With r²SCAN+rVV10, we obtain for Mo₆PdTe₆ (C2, no. 5) an average QTAIM charge of Pd of -0.22 e, an average QTAIM charge of Mo of 0.47 e and an average QTAIM charge of Te of -0.43 e.
With r²SCAN+rVV10, we obtain for Cl₆GeMgSn (P4₂nm, no. 102) a Vzz(Ge) of -2.20 ×10²¹ V/m², an EFG asymmetry (Ge) of 0.78, an abs(CQ) for Ge of 10.4 MHz and a highest-frequency Ge NQR line of 1.65 MHz.
Calculations on BaKMnO₄ (Pnma, no. 62) with r²SCAN+U yield a T_Curie of 2.8 K, a mean-field estimate of the ordering temperature of 4.3 K, an asymptotic Curie temperature of 4.3 K and an energy width of the spin-wave spectrum of 2.5 meV.
With r2SCAN, we obtain for Ga₄Mg₃Rh₂ (C2/m, no. 12) a real part of the dielectric constant at a wavelength of 633 nm of -3.2 and an ε2 at 633 nm of 13.